First-principles data

compound; symmetry; case; method; remark; result
4H-SiC; -; Cu_Si defect, Si_h site, net magnetic moment 3 μB when the charge is 0 and 2 μB when it is -1; DFT-r2SCAN; this method missed its lab check; "transition level ε(0/−1) measured from the VBM 0.97 eV; transition level ε(0/−1) measured down from the CBM 1.64 eV"
β-Si3N4; -; vanadium atom occupying a silicon lattice site, total magnetic moment 0 μB for q = +1 and 1 μB for q = 0; HISS; this method missed its lab check; "transition level ε(+1/0) measured from the VBM 1.15 eV; transition level ε(+1/0) measured down from the CBM 5.48 eV"
GaAl7N8; Cm; Sb on Ga's site, an ordered alloy; DD-RSH-CAM; -; "transition level ε(+2/0) measured from the VBM 3.84 eV; transition level ε(+2/0) measured down from the CBM 2.15 eV"
cubic ZnTe; F-43m, No. 216; N_i defect; DD-RSH-CAM; "a lower state may be missing; spin-orbit coupling matters here, and is left out; this method missed its lab check"; "transition level ε(+1/0) measured from the VBM 0.44 eV; transition level ε(+1/0) measured down from the CBM 2.36 eV; transition level ε(0/−1) measured from the VBM 1.42 eV; transition level ε(0/−1) measured down from the CBM 1.39 eV; transition level ε(−1/−3) measured from the VBM 2.31 eV; transition level ε(−1/−3) measured down from the CBM 0.50 eV"
GeSi3; P-4m2; vanadium (V, which isn't a vacancy) on Si's site, an ordered alloy, on the 2g site with 2 Si + 2 Ge neighbours at a mean 2.38 Å; DD-RSH-CAM; "may be too deep; less sure for a partly filled d or f shell; this method missed its lab check"; "transition level ε(0/−1) measured from the VBM 0.26 eV; transition level ε(0/−1) measured down from the CBM 0.63 eV"
4% biaxially tensile-strained free-standing ML 2H-WSe2 containing one Re_W defect; -; -; rev-vdW-DF2; "depends on the cell's size; such values missed their lab check"; "transition level ε(+1/0) measured from the VBM 0.61 eV; transition level ε(+1/0) measured down from the CBM 0.48 eV; vacuum-referenced (+1/0) charge transition level -4.81 eV; transition level ε(0/−1) measured from the VBM 1.30 eV; transition level ε(0/−1) measured down from the CBM -0.21 eV; vacuum-referenced (0/-1) charge transition level -4.12 eV"
m-HfO2; -; As_O defect, 4e site, 3 Hf + 1 O neighbors, mean distance 2.19 Å; DD-RSH-CAM; this method missed its lab check; "transition level ε(+3/+1) measured from the VBM 3.43 eV; transition level ε(+3/+1) measured down from the CBM 3.35 eV; transition level ε(+1/−1) measured from the VBM 4.26 eV; transition level ε(+1/−1) measured down from the CBM 2.52 eV"
Ba_Mo in free-standing monolayer 2H-MoS2; -; -; DFT-HSE06; such values missed their lab check; "transition level ε(−1/−2) measured from the VBM 2.27 eV; transition level ε(−1/−2) measured down from the CBM -0.05 eV; vacuum-referenced (-1/-2) charge transition level -4.11 eV"
one N atom replacing one O atom in a-InGaZnO4 cooled at a rate of 3 K ps⁻¹; -; original local environment of the O site: 1 Ga at 1.88 Å, 2 Zn at 2.02 and 2.10 Å, 1 In at 2.29 Å; DFT-HSE06; "a learned potential made the glass; not checked against measurements, and a related check on crystals missed; one site in one model; includes a lasting rearrangement of the glass"; transition level ε(+1/−1) measured from the VBM 2.06 eV
anatase TiO2; I4_1/amd, No. 141; Ca_Ti defect; r2SCAN with HSE06 band edges; "a charge may not be stable; the host's gap is unsure; the carriers probably lie mostly on the host's atoms"; "transition level ε(+2/−2) measured from the VBM 0.97 eV; transition level ε(+2/−2) measured down from the CBM 2.66 eV"
monoclinic ZrO2; P21/c; C on O's site, in its lowest form at each charge; DFT-r2SCAN; "its two charges lie on unlike sites or axes; not checked against measurements"; "transition level ε(+3/−2) measured from the VBM 2.21 eV; pressure coefficient of ε(+3/-2) − E_V 17 meV/GPa; linear pressure coefficient of E_CBM − ε(+3/-2) -16 meV/GPa"
N on Se's site in free-standing monolayer InSe; -; -; r2SCAN+rVV10+SOC; such values missed their lab check; "transition level ε(+1/0) measured from the VBM -0.26 eV; transition level ε(+1/0) measured down from the CBM 2.31 eV; vacuum-referenced (+1/0) charge transition level -6.50 eV; transition level ε(0/−1) measured from the VBM 1.15 eV; transition level ε(0/−1) measured down from the CBM 0.90 eV; vacuum-referenced (0/-1) charge transition level -5.09 eV"
α-Ga2O3; R-3c; interstitial F; r2SCAN with HSE06 band edges; "a lower state may be missing; the host's gap may be too narrow; the carriers probably lie mostly on the host's atoms"; "transition level ε(+1/−1) measured from the VBM 2.35 eV; transition level ε(+1/−1) measured down from the CBM 2.28 eV"
triclinic ordered Hf0.5Zr0.5O2; P-1, No. 2; Y_Hf defect, alloy with ordered site occupancies; r2SCAN with HSE06 band edges + a polaron self-interaction correction; "a charge may not be stable; less sure for a partly filled d or f shell; the host's gap may be too narrow; the carriers probably lie mostly on the host's atoms; this method missed its lab check"; "transition level ε(+1/0) measured from the VBM 0.68 eV; transition level ε(+1/0) measured down from the CBM 4.70 eV; transition level ε(0/−1) measured from the VBM 0.72 eV; transition level ε(0/−1) measured down from the CBM 4.66 eV"
quartz (SiO2); P3_221, No. 154; Ir_i defect, spin magnetic moments of 0 and 1 μB in charge states -1 and -2, respectively, metastable in charge state -2; DFT-r2SCAN; "one charge would lose its carrier to a band; this method missed its lab check"; "transition level ε(−1/−2) measured from the VBM 6.88 eV; transition level ε(−1/−2) measured down from the CBM -0.27 eV"
zircon-type HfSiO4; -; P_i defect; r2SCAN with HSE06 band edges; "a lower state may be missing; a charge may not be stable; an unsure finite-size correction; the carriers may be the host's own; the host's gap may be too narrow"; "transition level ε(−3/−5) measured from the VBM 7.02 eV; transition level ε(−3/−5) measured down from the CBM 0.23 eV"